Simulation summary

the surface reaction Mo(CH$_3$)Br$_3$(ads) + H(ads) → MoBr$_3$(ads) + CH$_4$(ads) on Mo(110) was studied in rev-vdW-DF2 (remark: this method missed its lab check; the path may rise further; only an estimate, as no saddle converged; a reactant or product has no intact minimum), where its activation barrier with respect to the separately adsorbed reactants equals 1.06 eV. Bis(ethylbenzene)molybdenum adsorbed on a full inhibitor layer of bis(dimethylamino)dimethylsilane (bound by SiMe2(NMe2)2 + H* → SiC4H12N* + C2H7N; 2.1 per nm²) on amorphous SiO2 with 4.1 OH per nm² (1.45 nm² cell) was studied in rev-vdW-DF2//r2SCAN+rVV10 (remark: not checked against measurements; one patch of a glass that a learned potential made; the slab has a lower form), where its molecular ΔE$_{ads}$ (negative for binding) equals -0.61 eV. Within transition-state theory on optB88-vdW//r2SCAN+rVV10, the reaction Ru(PhEt)(Et-chd) → Ru(PhEt)* + Et-chd (Ru(PhEt)(Et-chd) = (1-ethyl-1,4-cyclohexadiene)(ethylbenzene)ruthenium) on Cu$_2$O(100) model of the Cu native oxide, with 5.6 bridging OH sites per nm² (1.43 nm² periodic slab, gas held at 10 Pa) (remark: r2SCAN+rVV10 missed its lab check on sticking probabilities; a higher saddle may lie on the way; a lower path may exist; with estimated vibrations) is found to have a log10 of the probability of reaction per gas-surface collision at 250 °C of -18.2. Within unimolecular rate theory on ωB97M(2)//PBE0-D3(BJ), gaseous CH3CH(CH3)NCCH2 (10 Pa in 100 Pa of N2) (remark: the same calculation in ωB97M-V missed its lab check on main-group rates; faster routes may be missing) is found to have a log10 of an upper bound on the total one-step unimolecular decomposition rate in s⁻¹ at 100 °C of -12.3, a log10 of an upper bound on the total one-step unimolecular decomposition rate in s⁻¹ at 200 °C of -5.5, a log10 of an upper bound on the total one-step unimolecular decomposition rate in s⁻¹ at 300 °C of -1.3, a log10 of an upper bound on the total one-step unimolecular decomposition rate in s⁻¹ at 400 °C of 1.4 and a T(k$_{tot}$,upper = 0.01 s⁻¹) for one-step unimolecular decomposition of 280 °C. the gas-phase dissociative electron attachment e⁻ + Ir(MeCp)(chd) → Ir(chd) + MeCp⁻ (chd: 1,3-cyclohexadiene) was studied in ωB97M-V//ωB97X-D3(BJ) (remark: not checked against measurements), where its thermochemical threshold E$_{th}$(0 K) equals 3.97 eV. F⁻ formation from gaseous AlFCl by electron-induced ion-pair dissociation, leaving AlCl⁺ was studied in CCSD(T)//ωB97X-D3(BJ) (remark: not checked against measurements), where its thermochemical threshold E$_{th}$(0 K) equals 10.54 eV. the reaction Ir(EtCp)(chd)* → Ir(cyclo[C(CHCH3)CHCHCHCH])(chd)* + H* on Ir(111) precovered with 1.2 (EtCp) per nm² (1.61 nm² cell, chd: 1,3-cyclohexadiene) was studied in harmonic transition-state theory on rev-vdW-DF2 (remark: this method missed its lab check on clean surfaces' barriers; any barrier to entering the layer is left out; may be too fast, as any rise to the separated fragments isn't counted), where its log10(reaction probability per collision from the gas) at 300 °C, site blocking by the layer ignored equals -2.1. Within a mean-field microkinetic model on RPBE//rev-vdW-DF2 (worse than guessing on published processes), an AB-type thermal ALD process for NiSi$_2$ (A = Ni(Me-amd)2, B = SiH$_3$N(CH$_3$)$_2$) on NiSi$_2$(111) with Si termination (doses: 10 Pa for 2 s then 100 Pa for 10 s, with 5 s purges, Me-amd: N,N'-dimethylacetamidinate) (remark: this model missed its lab check; growth from the precursor alone may be false; the precursor already loosens a ligand as it lands; the model has no sink for the precursor's carbon, so any that stays limits growth; saturation is unsure, as dense layers rebuild the surface; unlimited, CVD-like growth from an endless supply of gas, off the film's composition, with solid C favoured) is found to have a net areal density of Ni atoms added per cycle at 400 °C of 1.2 atoms/nm² and a net areal density of Si atoms added per cycle at 400 °C of 0.00 atoms/nm².